{"compound": "orthorhombic Ga₃Sb₂As", "space_group": "Cmc2₁", "method": "r2SCAN+rVV10", "crystallographic density D_x [g/cc]": 5.54, "energy above the lowest-energy combination of other phases [meV atom⁻¹]": 23, "crystal binding energy relative to isolated atoms [eV atom⁻¹]": 3.21}
{"compound": "Zn2Hf4N3", "space_group": "P-3m1", "method": "r²SCAN", "volume [Å³ per atom]": 13.8}
{"compound": "monoclinic HfSe₂S(101̄)", "space_group": "P2₁/m", "method": "r2SCAN+rVV10", "γ_surf [J m⁻²]": 0.31}
{"compound": "orthorhombic InZn₄", "space_group": "Cmcm", "method": "r²SCAN", "formation energy [eV atom⁻¹]": 0.07}
{"compound": "Mg4NiRh6Bi6", "space_group": "Im-3m", "system": "(111) surface, no spin", "method": "r2SCAN+rVV10", "γ_surf [J m⁻²]": 0.98}
{"compound": "orthorhombic K₂GeSi₁₀", "space_group": "Ama2", "method": "HSE", "net magnetic moment μ [Bohr magnetons per atom]": 0.00}
{"compound": "orthorhombic Al₇Zn₂K₂P₉", "space_group": "Imm2", "method": "r2SCAN+rVV10", "formation energy [eV atom⁻¹]": -0.64}
{"compound": "hexagonal PdPrSb", "space_group": "P6₃/mmc", "method": "r²SCAN", "K_0 [GPa]": 89}
{"compound": "CoGaB", "space_group": "Cmmm", "method": "r²SCAN", "formation energy [eV atom⁻¹]": -0.12}
{"compound": "tetragonal Ti₂CrN₃", "space_group": "I4/mmm", "method": "r²SCAN", "K_0 [GPa]": 278}
{"compound": "monoclinic Be₅Cd₂Hg₃Te₁₀", "space_group": "C2", "method": "r²SCAN", "ion-clamped dielectric constant (r²SCAN)": 8.55}
{"compound": "Ba4Sb2Te", "space_group": "I-42d", "system": "(112) surface", "method": "r²SCAN", "γ_surf [J m⁻²]": 0.50}